Simulation summary

r²SCAN+SOC predicts that Al5Po3Sb3 in Pmm2 has a valence spin splitting of 57 meV, a valence spin splitting coefficient α of 0.96 eV Å, a conduction spin splitting of 79 meV and a conduction spin splitting coefficient α of 1.5 eV Å.
DFT (r2SCAN) gives Co6NbTa6 in R-3m a net moment of 0.09 μB/atom.
DFT (r2SCAN) gives Ca4Rh7Sn6 in Im-3m an interband ε2 (3 eV) of 10 and an interband ε2 (5 eV) of 5.9.
DFT (r2SCAN) gives Pb2O3 in P21/c an elastic constant (C44) of 47.8 GPa, an elastic constant (C55) of 29.3 GPa, an elastic constant (C66) of 27.7 GPa, an elastic constant (C15) of -9.7 GPa, an elastic constant (C25) of 6.0 GPa and an elastic constant (C35) of 0.4 GPa.
DFT (r2SCAN) gives AmFrO8S2 in P-1 a magnetisation of 0.31 T.
DFT (r2SCAN) gives O6RuTeZn in P4_2nm a quadrupole coupling size (Ru) of 191 MHz, a highest NQR line (Ru) of 57.1 MHz, a field gradient Vzz (Te) of 4.55 ×10²¹ V/m² and a field gradient's asymmetry (Te) of 0.79.
DFT (r2SCAN) gives Cu3LaNi2 in P6/mmm a resistivity times mean free path along worst axis of 19.9 ×10⁻¹⁶ Ω m².
DFT (r2SCAN) gives Ni2ScSn2Ti in R3m a resistivity times mean free path along worst axis of 34.4 ×10⁻¹⁶ Ω m².
DFT (r2SCAN) predicts that Zr3Ru2RhGa3 in P-62m has an interband ε2 (0.5 eV) of 72, an interband ε2 (0.75 eV) of 40, an interband ε2 (1 eV) of 36, an interband ε2 (1.25 eV) of 21, an interband ε2 (1.5 eV) of 20 and an interband ε2 (2 eV) of 19.
r²SCAN+rVV10 predicts that BaBr2P2Sr3 in Cm has a mean Bader basin volume (Ba) of 28.8 Å³, a mean Bader basin volume (Sr) of 20.8 Å³, a mean Bader basin volume (P) of 42.6 Å³ and a mean Bader basin volume (Br) of 42.5 Å³.
DFT (r2SCAN) gives Mg2MnPd9 in P4/mmm an electrons per atom (filled shells, Mn 3d) of 5.4, a band centre from the Fermi level (filled shells, Mn 3d) of -2.98 eV, an electrons per atom (filled shells, Pd 4d) of 9.4 and a band centre from the Fermi level (filled shells, Pd 4d) of -2.61 eV.
DFT (r2SCAN) gives Mg2NiPd in P4/mmm an electrons per atom (filled shells, Ni 3d) of 9.1, a band centre from the Fermi level (filled shells, Ni 3d) of -1.50 eV, an electrons per atom (filled shells, Pd 4d) of 9.6 and a band centre from the Fermi level (filled shells, Pd 4d) of -3.55 eV.
r²SCAN shifted to the HSE06 gap gives CaMnO8Pa2 in Cmmm an onset of direct absorption at 1 per μm of 3.00 eV, a computed onset above band gap of 0.09 eV, an onset of direct absorption at 10 per μm of 3.41 eV, a direct absorption at 589 nm of 0.00 per μm and an efficiency of an ideal solar cell 0.5 μm thick by direct absorption of 4.3 %.
DFT (r2SCAN) gives Mg8Pd2Si in C2/m an energy of formation of -0.31 eV/atom.
hybrid DFT (HSE06) predicts that InLaSr2Te4 in P2/m has a computed least direct gap of 0.99 eV, a computed band gap with spin-orbit coupling of 0.35 eV and a computed least direct gap with spin-orbit coupling of 0.96 eV.
DFT (r2SCAN) predicts that CaGeO4Zn in Cmcm has an electron density of states mass of 0.36 m_e, an effective density of conduction states at 300 K of 5.3e+18 per cm³, a distance to the next conduction band of 3.07 eV, a hole mass of 2.9 m_e, a hole density of states mass of 6.8 m_e and an effective density of valence states at 300 K of 4.4e+20 per cm³.
DFT (r2SCAN) predicts that PdPt8Ru2 in C2/m has a sizes of spin moments (with spin-orbit coupling, Ru) of 0.39 μB.
r²SCAN+rVV10 gives Ag2Br6Sb in Pnnm a states at Fermi level with spin-orbit coupling of 0.78 per eV per atom.
DFT (r2SCAN) gives Au3BiIn2 in Cmcm a field gradient Vzz (In) of 4.09 ×10²¹ V/m², a field gradient's asymmetry (In) of 0.39, a quadrupole coupling size (In) of 76.3 MHz, a highest NQR line (In) of 12.6 MHz, a field gradient Vzz (Bi) of -15.6 ×10²¹ V/m² and a field gradient's asymmetry (Bi) of 0.11.
DFT (r2SCAN) gives LiBr·H2O in Cmcm an elastic constant (C44) of 16.4 GPa, an elastic constant (C55) of 15.9 GPa and an elastic constant (C66) of 11.6 GPa.
DFT (r2SCAN) predicts that Ba2NiSn3 in Fmmm has a shear modulus of 24.7 GPa, a Young's modulus of 62.2 GPa, a Poisson ratio of 0.26, a density of 5.88 g/cm³, a hydrostatic bulk modulus of 41.1 GPa and a universal anisotropy index of 0.29.
DFT (r2SCAN) predicts that PtSi3Sr in I4mm has a reflectance (450 nm) of 44 %, a reflectance (550 nm) of 45 %, a reflectance (633 nm) of 53 % and a reflectance (650 nm) of 55 %.
DFT (r2SCAN) predicts that Cr4FeTa5 in P4/mmm has a largest spin moment within a sphere of 1.26 μB.
r²SCAN+rVV10 gives CoPd3Te8 in C2/m an electrons per atom (filled shells, Co 3d) of 8.0, a band centre from the Fermi level (filled shells, Co 3d) of -1.81 eV, an electrons per atom (filled shells, Pd 4d) of 9.1, a band centre from the Fermi level (filled shells, Pd 4d) of -3.85 eV, an electrons per atom (filled shells, Te 5s) of 1.9 and a band centre from the Fermi level (filled shells, Te 5s) of -11.68 eV.
DFT (r2SCAN) predicts that CDy3Sn in Pm-3m has a states at the Fermi level per eV per atom of its element (Dy 5d) of 0.61, a states at the Fermi level per eV per atom of its element (Sn 5s) of 0.003, a states at the Fermi level per eV per atom of its element (Sn 5p) of 0.022 and a states at the Fermi level per eV per atom of its element (C 2p) of 0.056.
r²SCAN+U+rVV10 shifted to the HSE06 gap predicts that Br6Cl2Na6Ni in Fm-3m has a refractive index at long wavelengths of 1.70, an electronic permittivity of 2.91, a refractive index at 589 nm of 1.74, a Abbe number of 31, an onset of direct absorption at 1 per μm of 4.05 eV and a computed onset above band gap of 0.22 eV.
r²SCAN+U shifted to the HSE06 gap predicts that Na2Mn(SO4)2·2H2O in P21/c has a refractive index at long wavelengths of 1.57, an electronic permittivity of 2.47, a refractive index at 589 nm of 1.58, a birefringence at long wavelengths of 0.029, a birefringence at 589 nm of 0.029 and a Abbe number of 78. Measurements on it find a refractive index of 1.545 (at 589 nm, middle principal value).
r²SCAN+rVV10 gives BaInBi4 in F-43m a mean Bader charge (Ba) of 1.27 e, a mean Bader charge (In) of 0.18 e and a mean Bader charge (Bi) of -0.36 e.
DFT (r2SCAN) gives CuDy2S4Tl in Cmcm an electron mass (along a) of 0.29 m_e, an electron mass (along b) of 0.90 m_e and an electron mass (along c) of 6.5 m_e.
r²SCAN+rVV10 shifted to the HSE06 gap predicts that C16H28N2NiO10S4 in P-1 has a computed onset above band gap of 0.06 eV, an onset of direct absorption at 10 per μm of 2.50 eV, a direct absorption at 589 nm of 0.00 per μm and an efficiency of an ideal solar cell 0.5 μm thick by direct absorption of 14.1 %.
DFT (r2SCAN) predicts that B2O9P2Rb2 in P-1 has a computed band gap of 6.45 eV.
DFT (r2SCAN) gives BiInPd5 in P4/mmm a states at Fermi level with spin-orbit coupling of 0.20 per eV per atom.